First-principles data

TlAuSe in C2/m, monoclinic by r²SCAN => lattice constant a 10.74 Å, lattice constant b 6.724 Å, lattice constant c 5.561 Å
SrCa$_{3}$Zn in Cm, monoclinic by MACE-MPA-0 (machine-learned potential) (remark: without LO-TO splitting) => highest zone-center phonon 147 cm⁻¹
Al5Ga3P4As4 in P1 by HSE06 => calculated band gap 0.00 eV
Mg$_{2}$Al$_{2}$S$_{3}$Te$_{2}$ in P$\bar{3}$m1, trigonal by PET-MAD-S 1.6+D3(BJ) (machine-learned potential) => shear modulus (Hill average) 20.71 GPa, Young's modulus (Hill average) 52.42 GPa, elastic constant C11 90.75 GPa, elastic constant C12 29.68 GPa, elastic constant C13 12.96 GPa, elastic constant C33 56.64 GPa